Calculated properties

Calculations on the reaction Cl(g) + H* → HCl(g) (abstraction by a radical) at a surface Si atom at a step's edge on H-covered Si(001)-2×1 with unrebonded SB steps (slab model with a 4.73 nm² lateral cell) with HSE06-D3(BJ)//r²SCAN+rVV10 (remark: r2SCAN+rVV10 missed its lab check on barriers; a barrierless path may exist; other bonds change too) yield a transition-state energy relative to the separated reactants of -0.75 eV and a backward barrier from the adsorbed products of 0.66 eV.
With PBEsol on HSE06 geometries, we obtain for Au on Si's site next to B on Si's site in diamond cubic Si (Fd-3m) (charge +1, spin 1/2, about C3v symmetry, nucleus: Au with 1 B at 2.23 Å and 3 Si at 2.51 Å, part of the defect, 2.23 Å from the atom with the most spin) (remark: sensitive to the k-mesh) a net spin within the atom's Voronoi cell of 0.104 electrons.
With HSE06 hybrid DFT, we obtain for the oxygen vacancy complexed with NH in the vicinity of the SiO$_2$/InGaZnO$_4$ interface (both amorphous, model 2) (a-InGaZnO$_4$ side of interface 1, d = 2.3 Å) (remark: one site in one model; the passivant doesn't stay bonded at the defect; includes a wider rearrangement of the stack; not checked against measurements) an E$_{bind}$ (>0 = bound) relative to free NH•, charge +1 before and after of 4.04 eV.
Calculations on HfCl4 adsorbed on a full inhibitor layer of CF3COOH (bound by CF3COOH + OH* → C2O2F3* + H2O; 3.4 per nm²) on a-SiO$_2$ with a surface OH coverage of 4.1 per nm² (1.45 nm² of surface per supercell) with r²SCAN+rVV10 (remark: not checked against measurements; one patch of a glass that a learned potential made; the slab has a lower form) yield a molecular adsorption energy (negative if bound) of -0.77 eV.
Calculations on the ethylenediamine-mediated aqueous-phase reaction of H2O with the silicon cluster model Si(SiH$_3$)(OH)$_2$-SiH$_3$ that breaks the Si–Si bond (1 M etchant, 3 more waters treated explicitly, associative channel, distinct from the lowest-lying path found) with r²SCAN-D4/SMD//B3LYP-D4 (remark: this method missed its lab check) yield a Δ‡G at 25 °C (greatest increase from the reactants or any preceding local minimum) of 53.6 kJ mol⁻¹.
With transition-state theory on ωB97M(2)//PBE0-D3(BJ), we obtain for the gas-phase reaction Ge(OMe)4 + H2S → Ge(OMe)3(SH) + MeOH (remark: not checked against measurements; the barrier from the reactants' complex may be much higher) a base-10 logarithm of the per-molecule reaction rate in s⁻¹ at 200 °C and p(co-reactant) = 100 Pa of -6.6, a base-10 logarithm of the per-molecule reaction rate in s⁻¹ at 300 °C and p(co-reactant) = 100 Pa of -5.0 and a base-10 logarithm of the per-molecule reaction rate in s⁻¹ at 400 °C and p(co-reactant) = 100 Pa of -3.9.
Calculations on off-center O on Pt's site in Al$_3$Pt$_2$ (P$\bar{3}$m1) with r2SCAN meta-GGA yield a point-defect relaxation volume from a 180-site supercell calculation of -1.2 Å^3, a nearest defect atom–Al distance of 1.78 Å, an off-center displacement of the O defect atom of 1.19 Å and a Bader net charge of the oxygen atom forming the defect of -1.81 e.
With scalar-relativistic CCSD(T), we obtain for an isolated pair of neutral In and La atoms (lowest electronic state found, spin-unrestricted) (remark: unlike r2SCAN's) a net number of unpaired electrons at 2.4 Å of 0.00.